Calculated properties

amorphous In-Ga oxide (In:Ga = 1:2), In atom (bonded to 6 O at 2.12 to 2.36 Å), defect-free, quenched sample 6 / LAK on r2SCAN geometries (remark: such values missed their lab check, which had only other elements; a learned potential made the glass) / ¹¹⁵In nuclear quadrupole coupling constant (C_Q) -145 MHz
c-boron nitride, C_B–Si_B, charge 0, Cs symmetry, atom: the defect's Si, with 4 N and 1 C as neighbours / r2SCAN / Einstein frequency along the stiffest axis (all other atoms fixed) 721 1/cm / second-highest vibrational wavenumber from the single-atom partial Hessian (all other atoms frozen) 709 1/cm / Einstein wavenumber along the softest principal axis (all other atoms fixed) 601 1/cm
zinc-blende GaP in F-43m, N on P's site next to Zn on Ga's site, charge -1, C3v symmetry, local vibrational mode: the highest of 2, 2-fold degenerate / PBEsol at r2SCAN's lattice / ω_harm (64-site cell, 1 k-point) 508 1/cm
hydroxylated α-Al2O3(0001), with 15.3 bridging OH per nm², Si atom (in SiH; bonded to H, and to 3 O of the surface) of the adsorbed product of the step O-H* + (O)2SiHCl* → (O)3SiH* + HCl (earlier: SiHCl3 binds at O-H and loses Cl as HCl, then the grafted group loses Cl as HCl to another O-H), coverage 0.73 per nm² / r2SCAN ΔSCF on r2SCAN+rVV10 geometries (remark: its lab check passed, but had no case like this; the product may have lower forms) / Si 2p3/2 binding energy (referenced to the vacuum level of the adsorbate-free surface, calibrated to one measured line) 105.74 eV
SiH2Cl2/Cu(110), clean surface, coverage 0.93 per nm², reacted: split into SiH2Cl (on Cu) and Cl (on Cu), 1 Si-Cl bond opened / rev-vdW-DF2 (remark: the same calculation in r2SCAN+rVV10 missed its lab check; other products may be lower) / reactive chemisorption energy, gas-phase reference (negative = exothermic) -1.55 eV
hydroxylated (0001) surface of wurtzite ZnO with 5.6 bridging OH groups per nm², S atom (bonded to 2 H, and to Zn of the surface) of intact adsorbed H2S, areal coverage of 0.92 per square nanometer / PBEsol ΔSCF on r2SCAN+rVV10 geometries (remark: not checked against measurements; the slab has an unscreened polarization field; at best metastable, as a reacted form is lower; a bond of the surface opens) / S 2p3/2 CLS relative to S coordinated to 2 H in an isolated H2S molecule -2.48 eV
a shorted capacitor of wurtzite Al0.67Sc0.33N (0001) between Ti-ended TiN(111) electrodes, 8 cation planes thick, ordered alloy with zigzag chains of the rarer cation, rock-salt TiN strained to fit the film, abrupt single-domain model, with Ru in place of the metal of the electrode's first plane at its top interface, polarized away from the top interface / RPBE on r2SCAN+rVV10 geometries (remark: not checked against measurements; the electrode is strained by up to 5.6%; an electrode reconstructed) / ΔΦBn at the top interface vs. the unmodified interface 0.86 eV
gallium(III) arsenide (GaAs) in F-43m, #216, Li interstitial at the Ga core of the perfect 60° dislocation, Burgers vector 1/2⟨110⟩, line along ⟨110⟩, glide plane (111), core structure: glide set, with a 5/7 ring and a single period, one defect per 16.0 Å of line / r2SCAN / Li nearest-neighbour distance at the dislocation core (q = +1) 2.52 Å / Löwdin charge on Li at the dislocation core in charge state +1 0.75 e / separation between the most favourable binding site and the centre of the dislocation core in charge state +1 7.8 Å / Voronoi excess volume, before segregation, of its most favourable core site at charge +1 5.3 %
rhombohedral perovskite lanthanum aluminum oxide, P_i / DD-RSH-CAM (remark: a lower state may be missing; this method missed its lab check) / max. stable charge state q 5 e / lowest charge state that is stable -1 e
amorphous indium gallium zinc oxide with an atomic ratio of In:Ga:Zn = 4:1:1, In atom (bonded to 5 O; to 4 O without the defect; 2.83 Å from the defect) at interstitial H (charge +1; as a hydroxyl; nearest metals In at 2.5 Å, Zn at 2.5 Å, In at 2.6 Å, In at 2.8 Å and In at 3.0 Å) / r2SCAN (remark: such values missed their lab check, which had only other elements; a learned potential made the glass) / ¹¹⁵In nuclear quadrupole coupling constant (C_Q) -271 MHz / quadrupolar asymmetry parameter ηQ 0.75
cyclo[CH2CH2CH2CH2CH2] adsorbate on the Sc/Si-terminated (010) surface of ScSi (axis setting c < a < b) / detailed balance with unit sticking on optB88-vdW//rev-vdW-DF2 (remark: the same calculation in rev-vdW-DF2 missed its lab check on binding energies) / log10 of the thermal desorption rate constant k_des in s⁻¹ at 200 °C 10.7 / log10 of the thermal desorption rate constant k_des in s⁻¹ at 300 °C 11.7 / log10 of the thermal desorption rate constant k_des in s⁻¹ at 400 °C 12.4
H2O_ad + Cl_ad → HCl_ad + OH_ad on HfSi(210) (Si-terminated, b < c < a) / harmonic transition-state theory on rev-vdW-DF2 (remark: this method missed its lab check on barriers; freeing the products takes more than this barrier; no saddle was found on the path; a reactant or product has no intact minimum) / log10 of the forward rate constant in s⁻¹ at 200 °C, per site at unit coverages 2.9 / log10 of the forward rate constant in s⁻¹ at 300 °C, per site at unit coverages 4.9 / log10 of the forward rate constant in s⁻¹ at 400 °C, per site at unit coverages 6.3
gas-phase dissociative ionization e⁻ + W(C2Me2)(CO)5 → W(C2Me2)(CO)4⁺ + CO + 2 e⁻, C2Me2: 2-butyne / r2SCAN-D4//ωB97X-D3(BJ) (remark: not checked against measurements) / 0 K thermochemical threshold energy 8.46 eV
the gas-phase reaction Mg(SiH3)2 → Mg(SiH3) + SiH3 / a collision-limit estimate on ωB97M(2)//PBE0-D3(BJ) (remark: not checked against measurements) / log₁₀ of the upper-bound high-pressure-limit rate coefficient in s⁻¹ at 400 °C -1.2
H transfer to the surface (Si3H8* → SiH3SiHSiH3* + H*) on the Si-terminated (112) slab of tetragonal MoSi2 with a preadsorbed F layer of 14.5 atoms nm⁻², cell cross-section 1.24 nm^2 / harmonic transition-state theory on RPBE//rev-vdW-DF2 (remark: the surface itself rearranges; the layer rearranges into a lower form than its reference; the layer has a lower arrangement that the search missed; counts from the reactant's rearranged layer; may include a further rebuilding of the surface; the reactant is unbound in this method, so this means little) / log10 of the forward rate constant in s⁻¹ at 200 °C -5.6 / log10 of the forward rate constant in s⁻¹ at 300 °C -2.5 / log10 of the forward rate constant in s⁻¹ at 400 °C -0.3
β-gallia, In_Ga–Mg_Ga, charge +1, spin 1, on the Ga site with 6 O at a mean 2.00 Å and the Ga site with 6 O at a mean 2.00 Å, about C1 symmetry, nucleus: Ga with 4 O at 1.81 to 1.92 Å, 1.92 Å from the atom with the most spin / HSE06 (remark: the isotropic part lacks core polarization) / gallium-69 hyperfine parameter along the principal axis of weakest coupling -36.9 MHz / ⁶⁹Ga principal hyperfine coupling constant (second largest in magnitude) -39.2 MHz / largest-magnitude principal value of the ⁶⁹Ga hyperfine tensor -41.0 MHz
molybdenite (molybdenum(IV) sulfide) in P6_3/mmc, #194, Ta_Mo–v_S, 2H polytype, at the measured lattice, charge -1, atom: Mo with 5 S at 2.38 to 2.40 Å, 2.4 Å from the defect / HSE06 ΔSCF on r2SCAN geometries (remark: such values missed their lab check, which had only other elements) / Mo 3d core-level shift relative to the perfect crystal -0.70 eV
reaction Al(C2H5)2(EtCp)* → Al(C2H5)2* + (EtCp)* on Al/Ru-terminated RuAl(110) / rev-vdW-DF2 (remark: this method missed its lab check) / apparent activation energy relative to the gas-phase reactant -3.14 eV
InAlP2 in P-4m2, #115, Ti_i, growth conditions chosen to minimise the dopant's formation energy, Ti chemical potential -1.89 eV referenced to the element / r2SCAN with HSE06 band edges (remark: a lower state may be missing; not checked against measurements) / E_form at the VBM (q = +2) 1.38 eV / E_form at the VBM (q = +1) 2.24 eV / E_form at the VBM (q = 0) 4.40 eV / E_form at the VBM (q = -1) 6.58 eV / midgap formation energy 3.38 eV
aluminum nitride (AlN) in F-43m, #216, shear plane (111), shear direction [1-10], remaining stresses zero / r2SCAN / relative change in shear-plane spacing at 35% shear strain -2.4 %
amorphous In-Zn-O with In:Zn = 1:2, O atom (neighbours In at 2.19 Å (which has 6 O), In at 2.19 Å (6 O), In at 2.26 Å (6 O), In at 2.39 Å (6 O); 2.49 Å from the defect) at interstitial H (charge -1; as H on metal; nearest metals Zn at 1.6 Å, In at 1.9 Å, Zn at 2.1 Å, Zn at 2.6 Å and Zn at 3.2 Å) / r2SCAN ΔSCF (remark: not checked against measurements; a learned potential made the glass; usually not the lowest form at this charge; without the cell's charged background, about 0.2 eV higher per unit of positive charge) / O 1s core-level binding energy shift relative to the O average in the defect-free film -0.85 eV
cubic indium(III) phosphide in F-43m, #216, C_P–Se_P, charge 0, Cs symmetry, atom: the defect's C, with 4 In as neighbours / r2SCAN / single-atom spring constant k_max along the stiffest direction with all other atoms clamped 12.7 eV/Å² / on-site IFC (intermediate axis, other atoms fixed) 11.9 eV/Å² / lowest eigenvalue of the single-atom Hessian (all other atoms frozen) 11.0 eV/Å²
(1,5-cyclooctadiene)(ethylcyclopentadienyl)iridium adsorbed on bare Ir(111), molecularly adsorbed at 0.63 per nm² / rev-vdW-DF2 (remark: partly dissociated, with a bond stretched by over 18%) / shortest adsorbate Ir–surface Ir bond length 2.64 Å
amorphous In-Zn-O with In:Zn = 1:1, Zn atom (bonded to 4 O at 1.88 to 2.11 Å), defect-free quenched configuration #7 / r2SCAN with semicore states (remark: such values missed their lab check; a learned potential made the glass) / C_Q(⁶⁷Zn) -27.9 MHz
rutile titania in P4_2/mnm, #136, Os_Ti, charge +1, spin 3/2, about D2h symmetry, nucleus: O with 1 Os at 1.94 Å and 2 Ti at 2.00 to 2.01 Å, 1.94 Å from the atom with the most spin, mean of 4 alike / r2SCAN on HSE06 geometries (remark: in a test radical the isotropic part was over 25% off the all-electron value) / ¹⁷O Fermi contact term -6.06 MHz / axial component of the ¹⁷O hyperfine tensor, (A∥ − A_iso)/2 3.81 MHz
Si3N4 on the polar planes of Al0.25Ga0.75N, N vacancy (charge +2; spin moment 1 μB; 5.8 Å into the Al0.25Ga0.75N from the interface at the N face (000-1) of Al0.25Ga0.75N; nearest its centre are Ga at 2.1 Å, Al at 2.1 Å and Ga at 2.2 Å) in a stack / PBEsol on HSE06 geometries (remark: atoms' shifts narrowly missed their lab check; one small model of the interface) / defect-induced initial-state N 1s binding-energy shift for one atom 3.1 Å from the defect center (highest value among 3 site types at that distance) 0.89 eV / initial-state N 1s BE shift due to the defect for the atom with the 3rd highest of 3 distinct values 3.2 Å from its center 0.69 eV / initial-state N 1s shift from the defect for the 2nd highest-valued of 3 atom sorts at 3.2 Å from the defect's centre, averaged over 3 atoms 0.84 eV / defect-induced initial-state N 1s binding-energy shift for one atom 3.2 Å from the defect center (highest value among 3 site types at that distance) 0.89 eV / initial-state N 1s XPS shift produced by the defect at a single atomic site 3.3 Å from its center 0.86 eV / initial-state Ga 2p XPS shift produced by the defect at a single atomic site 3.3 Å from its center 0.72 eV
amorphous Ga-Zn oxide (Ga:Zn = 1:1), Zn atom (neighbours O at 1.97, 2.00 and 2.00 Å; H at 1.57 Å; nearest metal Ga at 2.70 Å; 1.57 Å from the defect) at an O vacancy holding one H (charge -1; as H on metal; the missing O was bonded to 1 Ga and 3 Zn; nearest metals Zn at 1.7 Å, Ga at 1.7 Å, Zn at 1.8 Å, Zn at 2.1 Å and Zn at 3.7 Å) / HSE06 ΔSCF on r2SCAN geometries (remark: not checked against measurements; a learned potential made the glass; it may ionize in a larger cell; metals trap two of the electrons; without the cell's charged background, about 0.2 eV higher per unit of positive charge) / Zn 2p core-level binding energy shift relative to the Zn average in the defect-free film -0.20 eV
amorphous In-Zn-O with In:Zn = 1:5, O atom (neighbours Zn at 1.88 Å (which has 3 O), Zn at 1.90 Å (4 O), Zn at 1.92 Å (4 O); 3.35 Å from the defect) at an O vacancy (charge 0; the missing O was bonded to 4 Zn; nearest metals Zn at 1.6 Å, Zn at 1.7 Å, Zn at 1.8 Å, Zn at 2.0 Å and Zn at 3.4 Å), broadened by 1 eV, energy scale aligned to the experimental peak of ZnO / r2SCAN with half a core hole (remark: such values missed their lab check; a learned potential made the glass) / E_onset (O K-edge, σ = 0.25 Mb) 530.87 eV / normalized first moment of the O K-edge XAS spectrum over 528–548 eV 538.75 eV / position of the 1st of 4 absorption peaks at the O K edge 534.8 eV / O K-edge absorption peak energy (2nd of 4 peaks) 539.1 eV / E_peak (O K-edge absorption, peak 3 of 4) 543.5 eV / energy of the 4th of 4 peaks in the oxygen K-edge X-ray absorption spectrum 545.5 eV
monoclinic zirconium oxide in P2_1/c, #14, Ti_Zr, charge -1, spin 1/2, about C1 symmetry, nucleus: Ti with 7 O at 2.03 to 2.34 Å, part of the defect and with the most spin / HSE06 (remark: not checked against measurements) / quadrupole coupling constant eQV_zz/h for titanium-47 63.3 MHz / electric field gradient asymmetry parameter 0.74
hafnium diboride (HfB2) in P6/mmm, #191, Ir_i diffusion / r2SCAN / local magnetic moment on Ir in the most stable configuration 0 μ_B / defect relaxation volume in the ground state 30.6 Å^3 / d_min(Ir-B) in the lowest-energy configuration 2.03 Å / d_min(Ir-Hf) in the lowest-energy configuration 2.62 Å
antipolar orthorhombic Pbca HfO2 with a lanthanum cation fraction of 6.25% and a compensating oxygen-vacancy concentration of 1.56% of O sites, lattice-matched to the polar phase's (111) plane under +2% biaxial strain, own minimum-energy orientation, cation disorder from a single Hf30La2O63 SQS / HSE06 on r2SCAN+rVV10 geometries (remark: not checked against measurements) / ΔE vs. polar Pca21 film -10.3 meV per formula unit
wurtzite Al0.67Sc0.33N(0001) thin-film capacitor with its top and bottom Mo(110) electrodes shorted together, 8 cation planes thick, ordered alloy with zigzag chains of the rarer cation, bcc Mo strained to fit the film, abrupt single-domain model, with 1/3 H added for each outermost cation at its top interface, polarized away from the top interface, at the interface that the polarization points away from / r2SCAN+rVV10 (remark: not checked against measurements) / distance between the film's outermost cation plane and the first electrode plane 2.65 Å / vertical buckling in the electrode's terminating layer at the interface 0.27 Å / net charge of the nearer electrode half by Bader partitioning, normalised to interface area 4.76 e/nm² / mean Bader charge on the outermost hydrogen atoms of the film -0.45 e / mean Bader charge on the outermost nitrogen atoms of the film -2.00 e / largest outward offset of the film's H from its terminal cation layer 1.94 Å